First-principles data

Within PBEsol, the (11-20) surface of In2GaAsSb2 (P3m1) (9.0 Å film) (remark: doubtful: it includes the strain energy of another functional's geometry) is found to have a surface energy per unit area of 0.46 J m⁻².